* intermetallic SrAg4 (space group No. 139), neutral Ag vacancy (V_Ag) (8-fold site), 25-atom supercell: WC density of electronic states g(E) within roughly 0.4 eV on either side of the Fermi level 0.348 states/eV per atom
* Cs2TaBr2I4 (space group No. 12): SevenNet-l3i5 (machine-learned potential) V/N 43.7 Å^3/atom
* ordered In0.5GaAl0.5O3 (space group No. 15): LDA (VWN) (remark: doubtful) hole effective mass (harmonic mean over directions) 2.134 m0
* intermetallic Sc3In7 (space group No. 2), substitutional Nb impurity at the Sc site (Nb_Sc) (next to 10 In and 2 Sc), 1-in-9 replacement: WC (remark: doubtful: it includes the strain energy of another functional's geometry) substitution energy 1.36 eV
* NaRhF6 (sodium rhodium fluoride) (space group No. 225): SevenNet-l3i5 (machine-learned potential) V/N 18.1 Å^3/atom
* Na3Ca2TaO6 (sodium calcium tantalum oxide) (space group No. 70), (001) slab, 14.6 Å thick film: MVS CBM depth below vacuum 0.39 eV
* intermetallic Pd4Au2Cu5 (space group No. 12), (100) slab, 12.8 Å thick film: HSE03 (remark: doubtful) density of electronic states g(E) within roughly 0.2 eV on either side of the Fermi level 0.264 states/eV per atom
* MgZnSSe (space group Pm): PBEsol V/N 22.5 Å^3/atom
* intermetallic LaYAgAl (space group No. 99), (110) slab, 7.6 Å thick film: LDA density of electronic states g(E) within roughly 0.2 eV on either side of the Fermi level 1.075 states/eV per atom
* BaPtZn3 (space group I4mm), neutral Zn vacancy (4-fold site), 25-atom cell, from the pure elements: HSE06 (remark: doubtful: it includes the strain energy of another functional's geometry) formation energy E_f 0.68 eV
* Ti2Fe2IrRhAl2 (space group No. 115), neutral antisite Ir on the Al sublattice (Ir_Al), 32-site supercell, all Δμ = 0 relative to the elemental phases: MS1 (remark: doubtful: it includes the strain energy of another functional's geometry) formation energy E_f 3.56 eV
* LaSnSbO6 (space group No. 162): SevenNet-0 (machine-learned potential) V/N 14.9 Å^3/atom
* BeZn2SeTe2 (space group No. 156), (11-20) slab, 6.1 Å thick film: PET-OMAD-S (machine-learned potential) surface formation energy 0.38 J/m^2
* intermetallic LaAuAlGa5 (space group No. 99): WC (remark: doubtful: it includes the strain energy of another functional's geometry) mixing energy relative to LaAuGa6 and LaAuAl6 in the P4/mmm structure 23.72 meV atom⁻¹
* Fr2WBr6 (francium tungsten bromide) (space group No. 225), (111) slab, 18.5 Å thick film: PBEsol WF 4.00 eV
* W2TiSi2C5 (space group No. 160), substitutional Ge impurity at the C site (Ge_C) (site 3 of 5), 1-in-20 replacement: r²SCAN lattice constant a 3.179 Å, c-axis lattice parameter 41.96 Å, ⟨d⟩ from the doped site to its 4 NNs 2.478 Å, change in average atomic volume 2.992 %
* MgSc3N (magnesium scandium nitride) (space group No. 1), substitutional As impurity at the N site (As_N) (site 2 of 2), 1-in-6 replacement: r²SCAN lattice constant a 3.286 Å, b 5.727 Å, c-axis lattice parameter 10.78 Å, ⟨d⟩ from the doped site to its 6 NNs 2.506 Å, change in average atomic volume 5.009 %
* Y4AsTe3 (space group No. 65), substitutional P impurity at the As site (P_As), 1-in-4 replacement: HSEsol density of electronic states g(E) within roughly 0.4 eV on either side of the Fermi level 0.355 states/eV per atom
* SrLa2ZrO6 (strontium lanthanum zirconium oxide) (space group No. 146), substitutional vanadium impurity at the Zr site, 1-in-4 replacement: PBEsol+U net μ_spin per cell 1 μ_B, max. atomic spin moment ms 0.973 μ_B
* Zr3S2Se4 (space group P3m1), N substituting for Se (site 4 of 4), 1 in 16: r²SCAN+rVV10 calculated largest eigenvalue gap in the neighborhood of the Fermi level 0.551 eV, calculated electronic gap between occupied and empty levels 0.000 eV
* nickel(II) selenide (space group No. 176): PBEsol+DMFT maximum long-time d-shell magnetic moment in the paramagnetic phase 0.080 μ_B, max. d-shell μ_inst 1.073 μ_B, QP mass enhancement 1.391
* ordered Hf0.5Zr0.5S2 (space group No. 12), freestanding sheet, 1-layer-thick film: r²SCAN+D3(BJ) average nearest-neighbor distance ⟨dNN⟩ 2.549 Å, geometric thickness (center to center of the outermost atoms) 2.893 Å, lattice constant a 3.660 Å, b 12.67 Å
* intermetallic TiAl5 (space group No. 12), (010) slab, 12.8 Å thick film: r²SCAN surface formation energy 0.90 J/m^2
* intermetallic CaAuAl (space group No. 62), neutral Ca vacancy (V_Ca), 24-atom supercell: r²SCAN density of electronic states g(E) within roughly 0.4 eV on either side of the Fermi level 0.411 states/eV per atom
* WSnS4 (tungsten tin sulfide) (space group No. 12): r²SCAN+D3(BJ) V/N 20.9 Å^3/atom
* La4AlSn3 (space group Pmm2), Ge substituting for Al, 1 in 4: HSE06 density of electronic states g(E) within roughly 0.4 eV on either side of the Fermi level 0.642 states/eV per atom
* Rb2MgClBr3 (space group No. 71): PET-OMAD-S (machine-learned potential) minimum optical phonon frequency ω_min at the Γ point (imaginary modes negative) 38.72 cm^-1
* plutonium ditelluride (space group No. 129), (100) slab, 10.9 Å thick film: PBEsol surface formation energy 0.67 J/m^2
* IrAlO4 (iridium aluminum oxide) (space group No. 65): HSE06 (remark: doubtful: it includes the strain energy of another functional's geometry) formation energy -1.59 eV atom⁻¹
* ZrInSn (space group Cmcm), neutral Zr vacancy, 36-atom cell: r²SCAN mean outward NN displacement Δr around the defect -0.041 Å, max. displacement of host atoms 0.114 Å
* intermetallic Ba3Pt7Ga2 (space group No. 12), (100) slab, 4.6 Å thick film: PBEsol surface formation energy 1.05 J/m^2
* intermetallic VMnGa (space group No. 107), neutral vanadium vacancy (Vac_V), 27-site supercell, all Δμ = 0 relative to the elemental phases: r²SCAN+SOC formation energy E_f 1.77 eV